Simulation summary

Task: estimate the rev-vdW-DF2//r2SCAN+rVV10 result for ZnEt2 adsorbed on amorphous Al2O3 with 7.2 F per nm² (coverage 0.45 per nm², reacted: split into ZnC2H5 (on O) and C2H5 (on Al), 1 Zn-C bond opened) (remark: not checked against measurements; one small patch, and a learned potential made the glass; the surface is metastable, as it has a lower form; other products may be lower).
Answer: adsorption energy of the reacted state relative to the gas-phase molecule (negative if exothermic) -1.48 eV

Task: estimate the B2GP-PLYP-D3(BJ)//ωB97X-D3(BJ) result for gas-phase OsOCl fragmenting into OsCl and atomic oxygen (remark: not checked against measurements).
Answer: D_0 6.26 eV